We ran PBEsol ΔSCF on r²SCAN+rVV10 geometries on a C atom (in C4F4; bonded to F and 2 C; C-F 1.35 Å, C-C 1.35 to 1.45 Å) of reacted hexafluorobutadiene (split into 2 × F (on Al) and C4F4 (on Al)) on clean Al(111) (coverage 0.91 per nm²) (remark: not checked against measurements; other products may be lower) and found that its core-level C 1s binding-energy shift (relative to C bonded to 2 C and F in gaseous C4F6, after adding the adsorbate-free surface's work function) is -3.74 eV. We ran PBEsol ΔSCF on HSE06 geometries on an O atom (bonded to 2 Al at 1.77 to 1.79 Å and 1 In at 2.18 Å; 2.6 Å from the defect's centre; 2.2 Å into the amorphous Al2O3 from the interface) at an O vacancy (charge +2; 1.2 Å into the amorphous Al2O3 from the interface) in a stack of a-Al₂O₃/a-In₃GaZn₂O₈ stack (remark: atoms' shifts narrowly missed their lab check; one small model of the interface; includes a wider rearrangement of the stack) and found that its O 1s CLS vs. the same atom with the defect absent is 0.04 eV, its O 1s binding-energy shift excluding final-state screening, vs. the same atom with no defect is -0.03 eV and its contribution of final-state screening to the oxygen 1s XPS shift compared with the same atom without the defect is 0.07 eV. We ran r²SCAN on HSE06 geometries on the Mg_Hf-Zr_Hf complex in monoclinic HfO₂ (P2₁/c, #14) (charge -1, spin 1/2, about C1 symmetry, nucleus: Zr with 7 O at 1.97 to 2.32 Å, part of the defect, 4.33 Å from the atom with the most spin) (remark: this charge is never the stable one; the isotropic part is numerically unsure by about 3 MHz; the isotropic part lacks core polarization; in a test radical the isotropic part was over 25% off the all-electron value) and found that its ⁹¹Zr isotropic hyperfine coupling constant is -0.78 MHz. When the NH₃-aided breaking of the Si-Si bond by H2O under aqueous conditions in silicon modeled as the cluster SiHF₂-SiH₃ (3 further explicit waters, etchant at 1 mol/L, associative path) is calculated with ωB97M-V/SMD//B3LYP-D4 (remark: this method missed its lab check), the relative Gibbs energy of the post-reaction complex (25 °C, separated reactants as zero) is -142.6 kJ/mol. We ran LAK with a full core hole on r²SCAN geometries on an O atom (neighbours Zn at 1.93 Å (which has 4 O), Zn at 1.96 Å (4 O), Zn at 2.00 Å (4 O), In at 2.29 Å (5 O); 2.48 Å from the defect) at an O vacancy (charge +2; the missing O was bonded to 1 In, 1 Ga and 2 Zn; nearest metals Zn at 2.1 Å, Zn at 2.1 Å, In at 2.4 Å, Ga at 2.6 Å and In at 3.0 Å) in amorphous InGaZnO_x (In/Ga/Zn molar ratio 2/1/3) (1 eV broadening, energy scale calibrated to ZnO's measured peak) (remark: not checked against measurements; a learned potential made the glass) and found that its O K-edge σ_abs at peak 1 of 2 is 1.12 Mb and its absolute height of the 2nd of 2 peaks in the oxygen K-edge absorption spectrum is 0.55 Mb. We ran optB88-vdW//rev-vdW-DF2 on CH₃CH(CH₂)CH₃(ads) → CH₃C(CH₂)CH₃(ads) + H(ads) on RuAl(110) with mixed Al/Ru termination (remark: not checked against measurements) and found that its reaction energy with each species adsorbed separately is -0.42 eV. When the N_O-Si_Zr complex in baddeleyite (ZrO₂) (charge +2, at a 3-fold site of O, C1 symmetry, local vibrational mode: the only one, mainly a stretch of O-N) is calculated with DFT-r2SCAN, the fraction of the mode's kinetic energy localized on the defect's N atom is 0.50 and the fractional contribution to the kinetic energy of the mode from one oxygen atom located 1.37 Å from the defect nitrogen is 0.48. We ran HISS on an O vacancy near the interface of a HfO₂ and SiO₂ bilayer on Si(110), HfO₂ outermost (1.9 Å into the amorphous SiO2 from interface 1, the upper (110) face of Si against SiO2, at a site bonded to 2 Si, Fermi level at the VBM of Si, against O2 molecules) (remark: one site in one model; not checked against measurements) and found that its formation energy of the 0 charge state is 5.24 eV. We ran HSE06 on r²SCAN geometries on an O atom (bonded to 4 In; 3.55 Å from the defect) (the higher in coupling of 2 such) at interstitial H (charge -1; as H on metal; nearest metals In at 1.8 Å, Zn at 1.9 Å, In at 2.8 Å, Zn at 2.9 Å and In at 2.9 Å) in indium zinc oxide (amorphous, 5 In per 1 Zn) (remark: such values missed their lab check; a learned potential made the glass; usually not the lowest form at this charge) and found that its ¹⁷O quadrupolar coupling constant C_Q is 3.29 MHz. We ran HSE06 on r²SCAN geometries on an In atom (bonded to 5 O at 2.06 to 2.47 Å) in amorphous In-Ga-Zn oxide (In:Ga:Zn = 4:1:1) (defect-free, quenched sample 6) (remark: such values missed their lab check, which had only other elements; a learned potential made the glass) and found that its ¹¹⁵In quadrupolar coupling constant C_Q is -199 MHz. When the reaction Ti(N(CH3)2)3(Cp)* → Ti(N(CH3)2)3* + (Cp)* on Si-terminated C54-TiSi2(111) precovered with 8.8 Si per nm² (1.82 nm² cell) is calculated with r²SCAN+rVV10//rev-vdW-DF2 (remark: the same calculation in rev-vdW-DF2 missed its lab check on clean surfaces' barriers; the search may have missed a lower arrangement of the layer), the activation barrier relative to the adsorbed reactant is 1.56 eV, the transition-state energy referenced to the vapor-phase reactant is -0.06 eV and the coverage-induced shift of the transition-state energy from its clean-surface value, both relative to the gas phase is 0.02 eV. When the P_Ge-Fᵢ complex in zinc blende SiGe (an ordered alloy, charge 0, C3v symmetry) is calculated with RPBE at r²SCAN's lattice, the d(F–Si) at the defect (64-atom host supercell, 1 k-point) is 1.832 Å and the P–Si separation averaged over 3 neighbours of the defect's phosphorus atom (64-site supercell, single-k-point sampling) is 2.343 Å. When the solid phase of Fe₂(CO)₆(Se₂) (molecular crystal, space group P-1, 2 formula units per primitive cell) is calculated with rev-vdW-DF2, the calculated density is 2.642 g/cm³ and the lowest Γ-point optical phonon wavenumber is 22 1/cm. When interstitial molecular N₂ in amorphous In-Ga-Zn-O with In:Ga:Zn of 1:3:2 (mean over sites beside voids) is calculated with r²SCAN + transition-state theory (remark: a learned potential made the glass; not checked against measurements; a lower hop is often missed; one hop doesn't show how mobile it is), the log10(Γ/s⁻¹) for N₂ site-to-site hopping via the lowest barrier, q = 0, T = 100 °C is -12.9, the log10(Γ/s⁻¹) for N₂ site-to-site hopping via the lowest barrier, q = 0, T = 250 °C is -5.6 and the log10(Γ/s⁻¹) for N₂ site-to-site hopping via the lowest barrier, q = 0, T = 400 °C is -1.5. When the Ga_As-Liᵢ complex in GaAs (charge -1, C3v symmetry, local vibrational mode: the highest of 3, mainly a stretch of Ga-Li) is calculated with PBEsol at r²SCAN's lattice, the ω_harm (64-site cell, 1 k-point) is 410 1/cm. When the Na_Ca-Y_Ca complex in CaF₂ (Fm-3m, #225) (in its lowest form at each charge) is calculated with DFT-HSE06 (remark: not checked against measurements), the lowest eigenvalue of the elastic dipole tensor in charge state 0 (positive for lattice expansion) is 0.2 eV, the median of the three elastic dipole tensor eigenvalues for the defect with charge 0 (positive when the crystal tends to expand) is 0.2 eV and the highest principal component of the elastic dipole tensor, P_max (charge state 0, positive for expansion of the host) is 0.6 eV.